Relaxed structures from a DFT study of these cases:
- an O vacancy with added Cl near the interface of HfSiO4 on Si(001)
- an O vacancy near the interface of HfSiO4 on Si(001)

They can include metastable forms and reference structures, such as a clean host or a free molecule. Learned potentials proposed many of the starting structures, and made any amorphous part.

A periodic cell (ClH4Hf19O87Si123, charge +1), relaxed in r2SCAN:
234
Lattice="10.8885 0 0 0 10.8885 0 -1.2979 0.0441 32.6726" pbc="T T T"
O 1.195 3.918 0.041
O 9.22 1.408 0.121
O 3.572 6.795 0.058
Si 0.249 5.208 0.444
Si 4.813 5.763 0.439
Si 5.63 10.237 0.471
Si 8.09 2.489 0.62
Si 7.421 8.625 0.615
Si 10.328 0.332 0.674
Si 2.267 2.862 0.727
Si 2.546 7.912 0.729
Si 9.323 4.161 1.716
Si 6.479 1.223 1.767
Si 6.443 6.85 1.788
Si 3.835 4.121 1.883
Si 3.84 9.505 1.857
Si 9.182 9.54 1.863
Si 1.03 1.385 2.022
Si 1.098 6.701 2.053
Si 5.174 2.656 3.14
Si 7.875 5.455 3.073
Si 10.543 8.139 3.207
Si 2.448 10.855 3.214
Si 10.569 2.811 3.267
Si 5.116 8.117 3.275
Si 7.85 10.88 3.265
Si 2.498 5.391 3.368
Si 6.553 4.049 4.481
Si 9.179 6.777 4.549
Si 3.792 1.346 4.56
Si 9.22 1.385 4.582
Si 1.068 9.486 4.551
Si 6.493 9.494 4.604
Si 1.075 4.054 4.658
Si 3.815 6.784 4.681
Si 7.867 2.722 5.928
Si 5.206 5.382 5.926
Si 10.566 5.431 5.926
Si 7.847 8.123 5.949
Si 5.129 10.865 5.936
Si 10.599 10.874 5.899
Si 2.428 2.662 5.965
Si 2.408 8.148 5.96
Si 1.061 1.3 7.318
Si 6.509 1.338 7.267
Si 3.812 4.04 7.277
Si 9.235 4.058 7.305
Si 6.517 6.748 7.331
Si 1.044 6.769 7.279
Si 3.775 9.503 7.315
Si 9.238 9.5 7.261
Si 5.166 2.685 8.631
Si 2.429 5.409 8.611
Si -0.312 8.116 8.618
Si 7.862 10.85 8.615
Si -0.305 2.674 8.665
Si 7.89 5.399 8.686
Si 5.131 8.121 8.67
Si 2.41 10.834 8.688
Si 3.817 1.329 9.981
Si 9.191 1.303 10.011
Si 6.52 4.022 10.018
Si 1.085 4.057 9.985
Si 3.754 6.751 10.024
Si 9.242 6.786 10.026
Si 1.041 9.417 10.001
Si 6.523 9.49 10.007
Si 2.484 2.712 11.312
Si 5.164 5.4 11.346
Si -0.367 10.746 11.305
Si 7.834 2.647 11.411
Si -0.272 5.416 11.352
Si 2.38 8.083 11.415
Si 7.866 8.125 11.394
Si 5.159 10.859 11.353
Si 1.111 1.212 12.456
Si 3.869 4.031 12.73
Si 9.25 4.045 12.667
Si 6.486 6.766 12.74
Si 3.809 9.475 12.677
Si 6.461 1.286 12.819
Si 1.041 6.708 12.825
Si 9.187 9.464 12.814
Si -0.221 2.522 13.753
Si 2.411 10.864 13.922
Si 2.552 5.383 14.096
Si 7.85 5.369 14.065
Si 5.136 8.168 14.104
Si 5.125 2.672 14.21
Si -0.364 8.076 14.194
Si 7.78 10.795 14.216
Si 1.152 3.816 15.123
Si 9.278 1.4 15.241
O -0.102 4.889 15.321
Si 1.085 9.561 15.319
Si 3.576 1.343 15.453
Si 3.808 6.827 15.511
Si 8.868 6.961 15.548
Si 6.531 4.049 15.553
Si 6.353 9.49 15.694
Si 9.699 5.049 16.507
Si -0.188 0.159 16.579
Si 8.38 3.036 16.677
Si 5.534 5.833 16.731
Si 2.589 8.471 16.738
Si 1.941 2.4 16.85
Si 4.69 10.732 16.843
Si 7.109 7.615 16.968
O 0.836 1.239 17.329
O 3.61 9.599 17.576
H 9.95 10.295 17.617
Cl 0.499 5.149 17.942
O 1.64 7.863 17.906
O 5.264 0.771 18.095
O 8.434 2.297 18.117
H 5.125 5.418 18.093
O 2.337 2.922 18.338
O 7.513 7.625 18.567
Hf 0.549 7.219 19.373
Si 4.778 1.101 19.595
O 3.153 0.735 19.682
O -0.281 0.536 19.85
O 9.921 8.63 19.797
O 4.038 7.8 19.886
Hf 8.867 1.819 19.988
Hf 1.511 2.17 20.023
O 9.739 5.965 20.041
Hf 3.3 9.581 20.145
O 5.097 2.559 20.18
O -0.133 3.332 20.239
O 4.293 5.139 20.241
O 1.326 9.276 20.15
O 7.499 0.497 20.289
O 1.892 6.383 20.443
Hf 8.2 7.392 20.405
O 8.302 3.71 20.526
Si -0.173 9.916 20.474
O 5.206 10.664 20.53
Si 3.508 6.484 20.699
Si 9.687 4.468 20.791
Si 4.255 3.713 21.011
O 2.715 3.258 21.092
O 7.63 9.112 21.322
Si 6.652 10.476 21.465
O 7.026 6.335 21.691
O 1.409 1.043 21.936
O 9.353 1.7 22.122
O -0.474 9.937 22.053
O 3.719 6.768 22.248
O 3.149 9.861 22.152
O 9.959 4.835 22.347
O 9.294 7.46 22.381
O 4.933 3.965 22.495
O 5.728 9.316 22.618
O 6.932 0.664 22.678
Si 2.675 0.431 22.804
O 3.874 1.452 22.925
Si 8.055 1.745 23.158
Hf 7.364 8.092 23.243
Hf -0.162 0.434 23.348
Si 9.669 6.145 23.267
O 7.381 3.192 23.406
Hf 6.573 5.108 23.371
Hf 4.194 8.258 23.441
O 5.759 7.044 23.979
O 8.253 6.009 24.091
O 2.135 8.05 24.071
O 1.864 0.137 24.18
Hf 4.611 2.766 24.239
O 0.054 6.295 24.217
O 8.94 1.061 24.375
O 7.829 9.257 24.679
Si 1.372 6.883 24.924
O 5.682 1.349 25.03
O -0.217 10.052 24.961
O 5.637 4.459 25.171
O 2.45 5.703 25.217
O 3.998 9.338 25.216
O 3.028 3.164 25.336
Hf 1.782 9.49 25.785
Hf 8.896 10.387 25.841
Si 2.531 4.432 26.224
O 1.004 7.734 26.248
Si 5.931 1.161 26.598
Si 4.556 9.35 26.746
O 7.47 0.754 26.927
O 1.071 4.312 26.94
O -1.035 1.214 26.969
O 5.669 8.226 27.085
O 5.096 10.802 27.142
O 5.626 2.567 27.29
Hf 5.72 4.493 27.253
O 1.197 10.654 27.265
O 8.988 9.203 27.413
O 3.591 4.661 27.454
O 3.174 9.164 27.548
O 7.637 4.762 27.756
Si 0.216 0.819 27.86
O 1.15 2.055 28.411
Si 5.81 7.702 28.645
Hf 8.414 1.14 28.709
O 5.188 6.199 28.653
Hf 0.606 4.129 28.793
O 9.573 3.236 28.905
Si 8.485 8.922 28.919
Si 8.656 4.632 29.01
O 7.396 7.71 29.012
O 3.567 0.894 29.081
O -0.914 5.64 29.065
O -0.586 0.348 29.215
O 5.266 3.864 29.528
O 7.846 10.299 29.468
Si 2.332 1.733 29.594
O 1.627 5.749 29.641
O 4.918 8.624 29.602
Hf 3.676 5.087 29.713
Hf 3.353 9.829 29.709
O 7.157 2.109 29.78
O -1.07 8.538 29.825
O 2.419 3.346 29.91
O 1.633 8.794 29.946
O 7.728 4.577 30.349
Si 6.542 3.434 30.437
Hf 0.186 7.04 30.418
O 1.601 0.677 30.598
Hf 0.207 10.115 30.753
O 3.988 5.396 31.594
O 3.849 10.286 31.592
O -0.942 6.098 31.719
H 6.534 8.269 31.913
O 6.093 3.199 31.961
O -1.059 10.792 32.029
O 0.397 8.436 32.071
H 1.675 2.205 32.311

A periodic cell (ClH4Hf19O87Si123, charge +1), relaxed in r2SCAN:
234
Lattice="10.8885 0 0 0 10.8885 0 -1.2979 0.0441 32.6726" pbc="T T T"
O 1.19 3.918 0.047
O 9.223 1.41 0.123
O 3.575 6.798 0.064
Si 0.243 5.209 0.441
Si 4.811 5.76 0.435
Si 5.622 10.233 0.455
Si 8.089 2.488 0.617
Si 7.418 8.625 0.614
Si 10.331 0.332 0.674
Si 2.263 2.864 0.732
Si 2.54 7.913 0.72
Si 9.318 4.161 1.718
Si 6.473 1.222 1.759
Si 6.439 6.85 1.789
Si 3.831 4.125 1.888
Si 3.834 9.508 1.851
Si 9.179 9.543 1.864
Si 1.027 1.389 2.029
Si 1.093 6.705 2.05
Si 5.173 2.658 3.139
Si 7.874 5.458 3.077
Si 10.542 8.144 3.208
Si 2.448 10.858 3.218
Si 10.563 2.817 3.274
Si 5.111 8.121 3.275
Si 7.845 10.884 3.265
Si 2.491 5.398 3.37
Si 6.549 4.052 4.485
Si 3.792 1.351 4.563
Si 9.213 1.389 4.587
Si 9.179 6.783 4.553
Si 1.067 9.489 4.556
Si 6.49 9.5 4.607
Si 1.067 4.065 4.667
Si 3.81 6.791 4.685
Si 7.861 2.727 5.938
Si 5.202 5.388 5.929
Si 10.562 5.445 5.943
Si 7.848 8.129 5.95
Si 5.13 10.873 5.944
Si 10.597 10.88 5.902
Si 2.426 2.671 5.966
Si 2.407 8.156 5.972
Si 1.06 1.31 7.319
Si 6.504 1.347 7.286
Si 3.807 4.048 7.283
Si 9.225 4.067 7.316
Si 1.043 6.784 7.303
Si 6.517 6.755 7.331
Si 3.777 9.515 7.326
Si 9.237 9.507 7.265
Si 5.151 2.695 8.649
Si 2.433 5.415 8.628
Si -0.313 8.141 8.642
Si 7.865 10.853 8.625
Si -0.303 2.687 8.666
Si 7.875 5.404 8.7
Si 5.138 8.128 8.674
Si 2.414 10.853 8.697
Si 3.808 1.343 10.014
Si 9.2 1.314 10.009
Si 6.49 4.037 10.042
Si 1.089 4.056 10
Si 3.768 6.76 10.032
Si 9.236 6.792 10.03
Si 1.05 9.454 10.022
Si 6.527 9.492 10.02
Si -0.338 10.804 11.335
Si 7.82 2.642 11.393
Si 2.473 2.721 11.363
Si -0.269 5.426 11.35
Si 5.14 5.413 11.401
Si 2.406 8.106 11.408
Si 7.867 8.123 11.409
Si 5.162 10.861 11.366
Si 1.097 1.269 12.572
Si 9.222 4.051 12.633
Si 3.817 9.484 12.704
Si 6.466 1.291 12.822
Si 3.814 4.063 12.802
Si 1.06 6.739 12.799
Si 6.492 6.769 12.78
Si 9.216 9.483 12.783
Si -0.288 2.607 13.83
Si 2.432 10.86 13.987
Si 7.869 5.339 14.065
Si -0.308 8.115 14.148
Si 5.134 8.173 14.147
Si 5.131 2.686 14.21
Si 2.46 5.421 14.183
Si 7.815 10.781 14.178
Si 9.277 1.35 15.266
Si 1.045 3.862 15.252
Si 1.145 9.507 15.399
Si 3.66 1.315 15.482
Si 9.103 6.812 15.472
Si 6.565 4.013 15.558
Si 3.824 6.817 15.589
Si 6.491 9.438 15.672
Si -0.576 5.063 16.348
Si -0.16 0.121 16.592
Si 5.614 5.814 16.726
Si 1.989 2.358 16.844
Si 8.28 2.851 16.753
Si 4.887 10.752 16.832
Si 7.294 7.508 16.899
Si 2.718 8.51 16.867
O 9.316 4.09 17.177
O 0.876 1.203 17.334
O 3.837 9.617 17.556
H 9.968 10.276 17.633
Cl 1.004 5.658 17.751
O 5.344 0.811 18.1
O 8.155 1.987 18.096
H 5.269 5.453 18.124
O 2.342 2.936 18.315
O 2.005 8.251 18.337
O 7.601 7.563 18.507
Hf 0.604 7.337 19.538
O 3.146 0.678 19.62
Si 4.78 1.045 19.593
O -0.322 0.535 19.845
O 9.882 8.668 19.807
O 9.849 5.983 19.93
Hf 8.818 1.796 19.961
Hf 1.502 2.13 19.976
Hf 3.202 9.487 19.975
O -0.106 3.335 20.094
O 4.153 7.793 20.126
O 5.071 2.509 20.187
O 4.258 5.104 20.247
O 7.496 0.46 20.325
O 8.332 3.742 20.365
Hf 8.201 7.354 20.375
O 1.232 9.277 20.406
O 5.192 10.598 20.493
O 1.925 6.44 20.577
Si -0.271 9.95 20.551
Si 9.73 4.471 20.653
Si 3.553 6.446 20.83
Si 4.227 3.665 21.002
O 2.685 3.211 21.072
O 7.585 9.053 21.272
Si 6.617 10.435 21.469
O 7.019 6.3 21.651
O 1.385 0.989 21.886
O 9.326 1.758 22.099
O 3.173 9.816 22.076
O -0.674 10.003 22.104
O 9.972 4.809 22.225
O 9.314 7.415 22.305
O 3.772 6.593 22.395
O 4.908 3.922 22.481
O 5.75 9.32 22.632
Si 2.668 0.362 22.733
O 6.92 0.645 22.674
O 3.84 1.417 22.902
Si 8.026 1.752 23.131
Si 9.677 6.088 23.186
Hf 7.38 8.075 23.215
Hf 6.53 5.112 23.349
Hf -0.179 0.483 23.353
O 7.339 3.194 23.369
Hf 4.181 8.261 23.39
O 8.266 5.96 24.017
O 5.794 7.061 23.973
O 2.118 8.038 24.015
O 1.859 0.084 24.12
O 0.066 6.24 24.134
Hf 4.578 2.734 24.209
O 8.92 1.087 24.36
O 7.868 9.232 24.649
Si 1.357 6.866 24.864
O 5.663 1.339 25.02
O -0.228 10.096 24.96
O 5.61 4.444 25.157
O 2.435 5.702 25.21
O 3.989 9.288 25.185
O 3.004 3.156 25.319
Hf 1.756 9.48 25.742
Hf 8.874 10.398 25.822
Si 2.516 4.426 26.208
O 0.954 7.728 26.174
Si 5.906 1.145 26.587
Si 4.538 9.317 26.718
O 7.45 0.752 26.92
O 1.057 4.304 26.929
O -1.047 1.214 26.96
O 5.654 8.199 27.066
O 5.081 10.771 27.111
Hf 5.702 4.473 27.228
O 1.196 10.651 27.236
O 5.596 2.547 27.287
O 3.576 4.65 27.443
O 8.973 9.216 27.399
O 3.155 9.14 27.521
O 7.621 4.741 27.741
Si 0.21 0.807 27.839
O 1.139 2.044 28.4
O 5.183 6.179 28.645
Si 5.801 7.684 28.627
Hf 8.406 1.133 28.696
Hf 0.595 4.119 28.78
O 9.562 3.227 28.897
Si 8.473 8.921 28.903
Si 8.641 4.622 28.994
O 7.387 7.706 28.993
O 3.552 0.877 29.066
O -0.929 5.632 29.054
O -0.591 0.333 29.197
O 5.248 3.845 29.531
O 7.837 10.295 29.465
Si 2.321 1.722 29.582
O 1.613 5.739 29.634
O 4.907 8.607 29.583
Hf 3.669 5.074 29.703
Hf 3.344 9.812 29.685
O 7.152 2.101 29.775
O -1.083 8.531 29.811
O 2.408 3.336 29.899
O 1.62 8.788 29.929
O 7.715 4.573 30.335
Si 6.534 3.426 30.429
Hf 0.17 7.03 30.402
O 1.589 0.674 30.594
Hf 0.199 10.11 30.74
O 3.977 5.39 31.589
O 3.841 10.271 31.577
O -0.951 6.093 31.714
H 6.535 8.263 31.915
O 6.095 3.195 31.958
O -1.055 10.788 32.033
O 0.395 8.427 32.058
H 1.671 2.202 32.316

A periodic cell (ClH4Hf19O87Si123, charge +1), relaxed in r2SCAN:
234
Lattice="10.8885 0 0 0 10.8885 0 -1.2979 0.0441 32.6726" pbc="T T T"
O 1.154 3.915 0.035
O 3.54 6.787 0.045
O 9.194 1.403 0.115
Si 0.222 5.215 0.434
Si 4.787 5.761 0.437
Si 5.612 10.239 0.48
Si 8.068 2.488 0.613
Si 7.392 8.621 0.617
Si 10.307 0.331 0.668
Si 2.228 2.863 0.722
Si 2.528 7.909 0.736
Si 9.29 4.167 1.706
Si 6.449 1.23 1.761
Si 6.406 6.853 1.79
Si 3.796 4.122 1.877
Si 3.814 9.509 1.857
Si 9.154 9.541 1.856
Si 0.995 1.39 2.023
Si 1.065 6.703 2.049
Si 5.133 2.656 3.13
Si 7.837 5.453 3.064
Si 10.506 8.138 3.199
Si 2.41 10.854 3.208
Si 10.528 2.817 3.261
Si 5.079 8.119 3.276
Si 7.816 10.881 3.257
Si 2.456 5.39 3.364
Si 6.505 4.053 4.468
Si 9.135 6.779 4.539
Si 1.024 9.489 4.539
Si 3.749 1.349 4.55
Si 9.176 1.391 4.572
Si 6.454 9.502 4.599
Si 1.025 4.062 4.657
Si 3.768 6.79 4.673
Si 7.813 2.725 5.913
Si 5.155 5.385 5.911
Si 10.511 5.439 5.927
Si 7.802 8.123 5.937
Si 5.082 10.869 5.928
Si 10.551 10.876 5.883
Si 2.378 2.664 5.952
Si 2.358 8.154 5.95
Si 9.189 9.505 7.244
Si 1.006 1.305 7.3
Si 6.456 1.348 7.258
Si 3.756 4.048 7.259
Si 9.165 4.063 7.295
Si 0.99 6.785 7.274
Si 6.461 6.753 7.313
Si 3.719 9.512 7.305
Si 5.101 2.693 8.615
Si 10.517 2.674 8.639
Si 2.373 5.416 8.594
Si 5.074 8.124 8.65
Si 10.522 8.134 8.615
Si 7.81 10.851 8.594
Si 7.812 5.399 8.68
Si 2.351 10.845 8.676
Si 1.013 4.061 9.947
Si 3.751 1.345 9.967
Si 9.136 1.3 9.991
Si 6.425 4.03 10.021
Si 3.697 6.758 10.007
Si 9.172 6.791 9.997
Si 0.983 9.444 10.003
Si 6.461 9.498 9.979
Si 2.399 2.727 11.285
Si -0.344 5.416 11.312
Si -0.417 10.777 11.322
Si 5.097 10.867 11.322
Si 7.754 2.631 11.368
Si 5.061 5.404 11.371
Si 2.333 8.097 11.39
Si 7.797 8.129 11.36
Si 1.046 1.268 12.487
Si 9.163 4.033 12.604
Si 3.696 4.065 12.749
Si 6.425 6.776 12.718
Si 3.758 9.492 12.658
Si 6.384 1.295 12.792
Si 0.963 6.728 12.767
Si 9.113 9.463 12.781
Si -0.317 2.587 13.766
Si 2.364 10.876 13.916
Si 7.788 5.34 14.007
Si 5.004 2.684 14.142
Si -0.425 8.064 14.138
Si 5.082 8.177 14.086
Si 2.35 5.412 14.153
Si 7.7 10.774 14.173
Si 9.242 1.314 15.179
Si 0.949 3.853 15.242
Si 1.04 9.523 15.268
Si 3.59 1.3 15.449
Si 6.31 4.157 15.434
Si 9.014 6.719 15.499
Si 3.699 6.882 15.482
Si 6.392 9.408 15.68
Si 10.051 4.82 16.345
Si -0.227 0.091 16.521
O 7.077 3.317 16.641
Si 5.429 5.913 16.678
Si 2.552 8.521 16.727
Si 1.925 2.32 16.809
Si 8.649 2.901 16.764
Si 4.743 10.694 16.829
Si 7.222 7.488 16.923
O 0.841 1.139 17.229
O 3.617 9.609 17.54
H 9.908 10.261 17.582
Cl 0.658 5.226 17.911
O 1.631 7.951 17.933
H 5.062 5.39 18.015
O 5.307 0.73 18.091
O 8.962 2.205 18.167
O 2.292 2.839 18.308
O 7.599 7.542 18.53
Hf 0.61 7.227 19.409
Si 4.837 1.085 19.589
O 3.214 0.717 19.701
O 9.978 8.636 19.832
O -0.16 0.516 19.906
O 4.108 7.807 19.872
O 9.812 5.957 20.038
Hf 8.989 1.787 20.075
Hf 1.575 2.161 20.056
O 5.167 2.547 20.164
O 4.392 5.142 20.245
O 1.394 9.233 20.245
Hf 3.361 9.577 20.192
O 7.58 0.486 20.29
O -0.034 3.345 20.292
O 1.981 6.36 20.424
Hf 8.257 7.373 20.39
O 8.383 3.687 20.524
Si -0.1 9.896 20.534
O 5.275 10.663 20.54
Si 3.591 6.484 20.687
Si 9.757 4.467 20.797
Si 4.344 3.709 21.004
O 2.805 3.257 21.084
O 7.671 9.091 21.303
Si 6.722 10.473 21.464
O 7.093 6.319 21.69
O 1.473 1.045 21.987
O -0.43 9.937 22.107
O 9.443 1.706 22.185
O 3.786 6.793 22.236
O 3.222 9.866 22.193
O -0.886 4.836 22.356
O 9.352 7.456 22.372
O 5.013 3.955 22.494
O 5.792 9.316 22.632
O 7.013 0.657 22.68
Si 2.74 0.433 22.846
O 3.939 1.455 22.944
Si 8.119 1.737 23.196
Hf 7.424 8.084 23.234
Si 9.725 6.149 23.27
Hf -0.093 0.432 23.399
O 7.447 3.186 23.433
Hf 6.639 5.104 23.381
Hf 4.259 8.257 23.459
O 5.822 7.035 23.979
O 8.313 6.018 24.098
O 2.198 8.048 24.089
O 1.933 0.134 24.225
Hf 4.673 2.771 24.25
O 0.112 6.301 24.215
O 8.991 1.045 24.413
O 7.897 9.24 24.675
Si 1.428 6.878 24.93
O 5.741 1.347 25.033
O -0.157 10.044 25.003
O 5.687 4.466 25.176
O 2.498 5.689 25.214
O 4.057 9.333 25.234
O 3.08 3.155 25.342
Hf 1.835 9.479 25.817
Hf 8.94 10.362 25.863
Si 2.571 4.421 26.225
O 1.061 7.717 26.263
Si 5.977 1.161 26.603
Si 4.607 9.356 26.764
O 7.51 0.736 26.937
O 1.108 4.302 26.935
O -0.996 1.196 26.981
O 5.725 8.241 27.113
O 5.125 10.817 27.153
O 5.678 2.572 27.286
Hf 5.754 4.5 27.263
O 1.233 10.625 27.311
O 9.01 9.175 27.43
O 3.624 4.657 27.459
O 3.222 9.158 27.56
O 7.667 4.774 27.767
Si 0.25 0.804 27.879
O 1.178 2.05 28.417
Hf 8.444 1.137 28.718
O 5.207 6.207 28.661
Si 5.839 7.706 28.671
Hf 0.633 4.128 28.788
O 9.599 3.235 28.906
Si 8.508 8.914 28.939
Si 8.684 4.632 29.02
O 3.593 0.892 29.096
O -0.885 5.638 29.071
O 7.42 7.703 29.053
O -0.563 0.348 29.233
O 5.292 3.87 29.518
O 7.871 10.296 29.476
Si 2.356 1.732 29.605
O 1.651 5.748 29.635
O 4.941 8.627 29.623
Hf 3.696 5.089 29.713
Hf 3.368 9.826 29.717
O 7.177 2.106 29.78
O -1.044 8.539 29.838
O 2.441 3.347 29.915
O 1.65 8.789 29.964
Si 6.561 3.431 30.434
O 7.753 4.569 30.358
Hf 0.211 7.04 30.427
O 1.62 0.678 30.608
Hf 0.224 10.118 30.773
O 3.985 5.397 31.599
O 3.846 10.285 31.599
O -0.943 6.108 31.714
O 6.084 3.196 31.948
H 6.498 8.263 31.915
O -1.063 10.801 32.029
O 0.387 8.444 32.081
H 1.634 2.202 32.306

A periodic cell (ClH4Hf19O87Si123, charge +1), relaxed in HSE06:
234
Lattice="10.8885 0 0 0 10.8885 0 -1.2979 0.0441 32.6726" pbc="T T T"
O 1.178 3.918 0.089
O 3.575 6.799 0.098
O 9.224 1.406 0.153
Si 0.235 5.21 0.468
Si 4.807 5.759 0.454
Si 5.614 10.233 0.481
Si 8.09 2.485 0.632
Si 7.407 8.631 0.648
Si 10.328 0.328 0.702
Si 2.535 7.911 0.738
Si 2.254 2.865 0.761
Si 9.312 4.161 1.736
Si 6.471 1.223 1.775
Si 6.432 6.849 1.81
Si 3.826 4.127 1.909
Si 3.829 9.505 1.874
Si 9.17 9.547 1.892
Si 1.02 1.388 2.056
Si 1.087 6.709 2.069
Si 7.869 5.458 3.092
Si 5.17 2.658 3.153
Si 10.535 8.145 3.227
Si 2.445 10.856 3.237
Si 10.556 2.819 3.292
Si 5.104 8.12 3.291
Si 7.837 10.888 3.284
Si 2.486 5.401 3.386
Si 6.545 4.051 4.496
Si 3.789 1.352 4.575
Si 9.207 1.392 4.602
Si 9.173 6.782 4.566
Si 1.061 9.489 4.57
Si 6.483 9.5 4.619
Si 1.062 4.067 4.679
Si 3.804 6.791 4.701
Si 7.855 2.729 5.949
Si 5.198 5.387 5.937
Si 10.592 10.881 5.91
Si 2.421 2.671 5.973
Si 10.556 5.446 5.952
Si 7.842 8.129 5.958
Si 2.401 8.157 5.983
Si 5.125 10.873 5.953
Si 1.055 1.311 7.324
Si 6.498 1.346 7.291
Si 3.802 4.048 7.287
Si 9.22 4.068 7.321
Si 1.037 6.784 7.309
Si 6.512 6.755 7.336
Si 3.771 9.516 7.332
Si 9.232 9.507 7.269
Si 2.428 5.415 8.627
Si -0.318 8.142 8.643
Si 7.861 10.853 8.625
Si -0.308 2.687 8.666
Si 5.145 2.695 8.65
Si 7.87 5.405 8.702
Si 5.133 8.129 8.674
Si 2.408 10.854 8.698
Si 3.802 1.344 10.012
Si 9.195 1.314 10.005
Si 6.486 4.037 10.039
Si 1.085 4.055 9.995
Si 3.762 6.761 10.027
Si 9.231 6.792 10.027
Si 1.044 9.454 10.02
Si 6.523 9.492 10.015
Si -0.273 5.425 11.34
Si -0.344 10.804 11.328
Si 7.815 2.64 11.386
Si 2.467 2.722 11.357
Si 5.133 5.414 11.391
Si 2.402 8.107 11.401
Si 7.862 8.123 11.402
Si 5.158 10.862 11.356
Si 1.092 1.268 12.561
Si 9.219 4.052 12.619
Si 3.815 9.486 12.692
Si 6.46 1.291 12.811
Si 3.81 4.065 12.792
Si 1.055 6.736 12.785
Si 6.484 6.769 12.766
Si 9.209 9.485 12.772
Si -0.294 2.607 13.814
Si 7.86 5.338 14.044
Si 2.432 10.862 13.971
Si -0.313 8.114 14.126
Si 5.132 8.174 14.132
Si 5.127 2.688 14.197
Si 2.457 5.424 14.168
Si 7.804 10.779 14.165
Si 9.266 1.35 15.246
Si 1.043 3.863 15.231
Si 9.09 6.815 15.44
Si 1.143 9.502 15.37
Si 3.657 1.32 15.467
Si 6.565 4.014 15.54
Si 3.823 6.822 15.568
Si 6.484 9.435 15.659
Si -0.588 5.065 16.307
Si -0.165 0.114 16.551
Si 8.279 2.852 16.738
Si 5.615 5.818 16.7
Si 1.977 2.355 16.821
Si 2.716 8.515 16.846
Si 4.88 10.755 16.819
Si 7.296 7.508 16.883
O 9.31 4.097 17.139
O 0.873 1.192 17.276
O 3.827 9.623 17.534
H 9.973 10.274 17.603
Cl 0.985 5.677 17.704
O 5.338 0.805 18.092
O 8.165 2.007 18.091
H 5.26 5.453 18.093
O 2.312 2.922 18.297
O 2.005 8.251 18.311
O 7.62 7.556 18.486
Hf 0.617 7.34 19.517
O 3.157 0.688 19.621
Si 4.79 1.05 19.588
O -0.319 0.536 19.835
O 9.896 8.667 19.799
O 9.862 5.986 19.928
Hf 8.822 1.801 19.956
Hf 1.518 2.145 19.985
Hf 3.214 9.497 19.971
O -0.097 3.337 20.104
O 4.156 7.801 20.099
O 5.079 2.515 20.178
O 4.287 5.116 20.249
O 7.494 0.473 20.325
O 8.35 3.748 20.365
Hf 8.212 7.359 20.363
O 1.243 9.279 20.384
O 1.943 6.437 20.537
Si -0.258 9.952 20.538
O 5.198 10.606 20.489
Si 9.744 4.477 20.654
Si 3.563 6.457 20.808
Si 4.248 3.675 20.997
O 2.707 3.229 21.064
O 7.587 9.056 21.259
Si 6.625 10.439 21.464
O 7.042 6.308 21.651
O 1.392 0.999 21.884
O 9.329 1.752 22.098
O 3.177 9.828 22.072
O -0.651 10.004 22.088
O 9.983 4.82 22.222
O 9.319 7.421 22.296
O 3.764 6.629 22.371
O 4.923 3.927 22.479
O 5.758 9.322 22.626
Si 2.669 0.369 22.731
O 6.931 0.639 22.675
O 3.831 1.428 22.915
Si 8.033 1.748 23.13
Si 9.686 6.099 23.178
Hf 7.387 8.076 23.202
Hf -0.177 0.481 23.346
Hf 6.553 5.109 23.348
O 7.352 3.19 23.366
Hf 4.19 8.269 23.395
O 8.28 5.967 24.012
O 5.8 7.057 23.952
O 2.132 8.038 24.031
O 1.853 0.083 24.109
O 0.076 6.251 24.12
Hf 4.574 2.748 24.212
O 8.927 1.084 24.357
O 7.889 9.216 24.646
Si 1.356 6.872 24.87
O 5.655 1.357 25.026
O -0.228 10.107 24.957
O 5.623 4.446 25.154
O 2.425 5.707 25.229
O 3.983 9.293 25.197
O 3.007 3.172 25.324
Hf 1.749 9.487 25.742
Hf 8.871 10.392 25.823
Si 2.516 4.431 26.221
O 0.942 7.739 26.168
Si 5.904 1.153 26.588
Si 4.523 9.333 26.731
O 7.442 0.739 26.919
O 1.065 4.297 26.945
O -1.061 1.21 26.978
O 5.634 8.214 27.083
O 5.064 10.79 27.11
Hf 5.704 4.48 27.233
O 1.183 10.666 27.225
O 5.614 2.555 27.291
O 3.582 4.652 27.45
O 8.97 9.222 27.411
O 3.142 9.16 27.53
O 7.62 4.75 27.751
Si 0.199 0.805 27.851
O 1.124 2.04 28.42
Si 5.785 7.691 28.636
Hf 8.399 1.129 28.698
O 5.174 6.183 28.65
Hf 0.587 4.117 28.791
O 9.555 3.228 28.898
Si 8.466 8.923 28.911
Si 8.635 4.617 29.002
O 7.37 7.72 28.997
O 3.533 0.874 29.095
O -0.933 5.622 29.073
O -0.599 0.329 29.207
O 5.251 3.853 29.547
O 7.837 10.295 29.474
Si 2.302 1.719 29.601
O 4.888 8.602 29.596
Hf 3.664 5.069 29.721
O 1.603 5.733 29.651
Hf 3.334 9.814 29.714
O 7.151 2.103 29.778
O -1.095 8.525 29.824
O 2.397 3.332 29.904
O 1.605 8.8 29.945
O 7.714 4.567 30.342
Si 6.536 3.422 30.439
Hf 0.156 7.024 30.42
O 1.571 0.676 30.614
Hf 0.181 10.107 30.757
O 3.959 5.387 31.607
O 3.833 10.268 31.604
O -0.952 6.087 31.74
O 6.106 3.187 31.967
H 6.527 8.273 31.951
O 0.398 8.419 32.07
O -1.057 10.775 32.067
H 1.651 2.209 32.337
